rev-vdW-DF2//r2SCAN+rVV10 predicts that the reaction H2 → H* + H* (with one H going to the surface's O) on O-precovered Mo(110) (θ = 0.5 ML, threefold hollows, 2×1 structure) (1.12 nm² periodic slab model) (remark: r2SCAN+rVV10 missed its lab check on barriers) has an activation barrier (from the adsorbed state) of 0.67 eV and a transition-state energy (relative to the separated reactants) of 0.64 eV. r2SCAN+rVV10 predicts that the etch step *RuCl2 + *Cl → RuCl3(g) (the Ru is an adatom, and takes Cl from the terrace) on Ru(0001) with 6.0 Cl per nm² on its terrace (1.01 nm² cell) (remark: not checked against measurements) has an activation barrier of 0.11 eV. r2SCAN+rVV10 predicts that the reaction O-H* + SiH2Cl2 → O-SiH2Cl* + HCl on amorphous Al2O3 with 7.2 OH/nm² (1.11 nm² periodic slab model) (remark: this method missed its lab check on barriers; includes a surface proton's move; one patch of a glass that a learned potential made; other bonds change too; the saddle covers only part of the step; the slab has a lower form) has an activation barrier (from the adsorbed state) of 0.19 eV. r2SCAN+rVV10 gives the reaction NH2* → NH* + H* (decomposition of an adsorbed fragment; the group's H moves to a surface N atom that is three or more bonds from its site, and its N atom bonds to a surface Al atom that is two bonds from its site) at two bonded surface atoms (Al-NH2 and N-H) on otherwise clean AlN(10-10) (1.23 nm² cell) (remark: this method missed its lab check on barriers) an activation barrier (from an intermediate) of 1.55 eV and a reverse barrier of 0.84 eV. r2SCAN+rVV10 predicts that the reaction Cl* + GeH4 → H* + GeH3Cl on Si0.5Ge0.5(100)-(2×1), with one Cl on each dimer atom (1.22 nm² cell) (remark: this method missed its lab check on barriers; one random arrangement of the alloy) has an activation barrier (from the adsorbed state) of 1.40 eV and a transition-state energy (relative to the separated reactants) of 1.26 eV. r2SCAN+rVV10 gives the reaction O-H* + PCl3 → O-PCl2* + HCl on dried amorphous SiO2, with strained, exposed Si and 1.4 free OH per nm² (1.45 nm² cell) (remark: this method missed its lab check on barriers; one patch of a glass that a learned potential made; the slab has a lower form) an activation barrier (from the adsorbed state) of 1.37 eV and a transition-state energy (relative to the separated reactants) of 0.78 eV. r2SCAN+rVV10 gives the etch step F2(g) → F (on a further Si and a further Si) + F (on a further Si), with the surface's Si-Si parted (the first reaction of F2 near the Sn-Si back bond of (*Si)SnF3; once the site has reacted with 2 F2; Sn in place of the reacting Si atom) on F/Si(100)-(2×1) with F-Si-Si-F dimers (lateral cell size: 1.18 nm²) (remark: this method missed its lab check on barriers; another bond may react more easily; no saddle was found) an activation barrier (from the start of the path) of 0.00 eV. r2SCAN+rVV10 predicts that the ligand transfer F* + HCl → Cl* + HF, which hands Cl to a top Hf atom (originally bonded to 6 F) on HfF4(100) (in-plane supercell area: 1.52 nm2) (remark: this method missed its lab check on barriers) has an activation barrier (from the adsorbed state) of 0.59 eV, a transition-state energy (relative to the separated reactants) of -0.13 eV, a reverse barrier (from the adsorbed products) of 0.19 eV and an overall barrier (largest rise from any state to a later one, desorption included) of 0.96 eV.